Calculated properties

Formula	Case	Theory	Remark	Result
clean NiSi(010) (Pnma setting, b the shortest axis)	surface Si atom (bonded to 4 Ni and Si, and to O of the adsorbate; 0.1 Å above the adsorbate-free surface's top heavy atom; one of 2 alike) beside reacted O2 (split into 2 × O (on Si)), coverage 0.89 per nm²	PBEsol ΔSCF on r2SCAN+rVV10 geometries	its lab check passed, but had no case like this; the thin slab distorts; the surface is metastable, as it has a lower form; other products may be lower	Si 2p3/2 core-electron binding energy (CEBE) from E_F on a scale anchored to one measured line 99.99 eV; E_B(Si 2p3/2) − E_B(substrate Si 2p3/2) 0.23 eV
clean C54 TiSi2(001) surface	surface Si atom (bonded to 2 Si and 3 Ti, and to F of the adsorbate; 0.1 Å below the adsorbate-free surface's top heavy atom) beside reacted WF6 (split into F4W (on Si and Ti), F (on Si and Ti) and F (on Ti)), coverage 0.64 per nm²	PBEsol ΔSCF on r2SCAN+rVV10 geometries	its lab check passed, but had no case like this; the thin slab distorts; the surface is metastable, as it has a lower form; other products may be lower	Si 2p3/2 core-electron binding energy (CEBE) from E_F on a scale anchored to one measured line 100.26 eV; E_B(Si 2p3/2) − E_B(substrate Si 2p3/2) 1.11 eV
bare CoSi2(111), ending in a Si-Co-Si trilayer	surface Si atom (bonded to H, 3 Co and 3 Si, and to Si of the adsorbate; 0.1 Å below the adsorbate-free surface's top heavy atom) beside reacted Si2H6 (split into SiH3 (on Co) and SiH3 (on Co and Si)), coverage 0.91 per nm²	r2SCAN ΔSCF on r2SCAN+rVV10 geometries	its lab check passed, but had no case like this; other products may be lower	Si 2p3/2 core-electron binding energy (CEBE) from E_F on a scale anchored to one measured line 99.43 eV; E_B(Si 2p3/2) − E_B(substrate Si 2p3/2) 0.04 eV; Si 2p3/2 CLS in the initial-state approximation, relative to the substrate peak 0.02 eV; final-state term of ΔE_B(Si 2p3/2) relative to the substrate peak 0.02 eV
clean (100) surface of silicon with p(2×2) ordering of buckled dimers	surface Si atom (bonded to 3 Si, and to O of the adsorbate; 0.4 Å below the adsorbate-free surface's top heavy atom) beside intact adsorbed SiMe3(OH), coverage 0.85 per nm²	HSE06 ΔSCF on r2SCAN+rVV10 geometries	its lab check passed, but had no case like this; at best metastable, as a reacted form is lower	Si 2p3/2 core-level binding energy (CLBE, from the surface's pre-adsorption vacuum level, aligned to one measured peak) 105.32 eV; E_B(Si 2p3/2) − E_B(substrate Si 2p3/2) 1.02 eV
α-cristobalite SiO2(101) with OSiMe3 and OH coverages of 2.4 and 2.4 nm⁻²	surface Si atom (bonded to O and 2 C, and to O of the adsorbate; 1.4 Å below the adsorbate-free surface's top heavy atom) beside reacted acetic acid (turned into C3H7O2 (with CH3 from the slab, on Si)), coverage 0.61 per nm²	PBEsol ΔSCF on r2SCAN+rVV10 geometries	its lab check passed, but had no case like this; one of several forms of this termination; other products may be lower	Si 2p3/2 core-level binding energy (CLBE, from the surface's pre-adsorption vacuum level, aligned to one measured peak) 106.40 eV; E_B(Si 2p3/2) − E_B(substrate Si 2p3/2) -1.18 eV
(0001)-oriented α-Al2O3 with its surface hydroxylated to 15.3 bridging OH per nm²	Si atom (in ClH2Si; bonded to 2 H and Cl, and to O of the surface) of the adsorbed product of the step O-H* + SiH2Cl2 → O-SiH2Cl* + HCl, coverage 0.73 per nm²	HSE06 ΔSCF on r2SCAN+rVV10 geometries	its lab check passed, but had no case like this; the product may have lower forms	Si 2p3/2 core-level binding energy (CLBE, from the surface's pre-adsorption vacuum level, aligned to one measured peak) 106.42 eV
bare β-Si3N4(0001)	Si atom (bonded to 3 C and N) of intact adsorbed SiMe3(NMe2), coverage 0.67 per nm²	HSE06 ΔSCF on r2SCAN+rVV10 geometries	its lab check passed, but had no case like this; the surface is metastable, as it has a lower form; at best metastable, as a reacted form is lower	Si 2p3/2 core-level binding energy (CLBE, from the surface's pre-adsorption vacuum level, aligned to one measured peak) 107.05 eV; E_B(Si 2p3/2) − E_B(substrate Si 2p3/2) 0.23 eV
dimerized (100) face of Si0.5Ge0.5, each dimer carrying OH on its silicon atom and H on its germanium atom, with the OH groups zigzagging from side to side along the row	surface Si atom (bonded to O, 2 Si and Ge; 1.6 Å below the surface's top heavy atom)	r2SCAN ΔSCF on r2SCAN+rVV10 geometries	one random arrangement of the alloy	Si 2p3/2 CEBE (vs. vacuum, calibrated to one measured line) 104.51 eV; E_B(Si 2p3/2) − E_B(substrate Si 2p3/2) 0.87 eV; Si 2p3/2 CLS in the initial-state approximation, relative to the substrate peak 0.46 eV; final-state term of ΔE_B(Si 2p3/2) relative to the substrate peak 0.41 eV
pristine InP(110)	Si atom (in C3H9Si; bonded to 3 C, and to P of the surface) of the adsorbed product of the step SiMe3(NMe2) → SiMe3* + NMe2*, coverage 0.68 per nm²	PBEsol ΔSCF on r2SCAN+rVV10 geometries	its lab check passed, but had no case like this; the product may have lower forms	Si 2p3/2 core-level binding energy (CLBE, from the surface's pre-adsorption vacuum level, aligned to one measured peak) 105.12 eV
Mo(110), with half a layer of O in threefold hollows (2×1)	Si atom (in C3H9Si; bonded to 3 C, and to O of the surface) of reacted SiMe3(OMe) (split into C3H9Si (on O) and CH3O (on Mo)), coverage 0.89 per nm²	PBEsol ΔSCF on r2SCAN+rVV10 geometries	its lab check passed, but had no case like this; other products may be lower	Si 2p3/2 core-electron binding energy (CEBE) from E_F on a scale anchored to one measured line 101.04 eV
pristine Ru(0001)	Si atom (bonded to F and 3 C) of intact adsorbed SiMe3F, coverage 0.99 per nm²	PBEsol ΔSCF on r2SCAN+rVV10 geometries	its lab check passed, but had no case like this; at best metastable, as a reacted form is lower; the hole is probably overscreened in this small cell	Si 2p3/2 core-electron binding energy (CEBE) from E_F on a scale anchored to one measured line 101.31 eV
p(2×2)-O/Ir(111) (0.25 ML, fcc hollow)	Si atom (bonded to H and 3 C) of intact adsorbed SiHMe3, coverage 0.98 per nm²	r2SCAN ΔSCF on r2SCAN+rVV10 geometries	its lab check passed, but had no case like this; at best metastable, as a reacted form is lower	Si 2p3/2 core-electron binding energy (CEBE) from E_F on a scale anchored to one measured line 100.06 eV